DFT results

v2-sregTM gives Hf<sub>3</sub>MoN<sub>3</sub> (R3m) a computed band gap E<sub>g</sub> of 0.00 eV.

PBEsol+DMFT predicts that MnFe<sub>2</sub>In<sub>3</sub> (P4/mmm) (remark: not the ground state) has a computed band gap E<sub>g</sub> of 0.00 eV.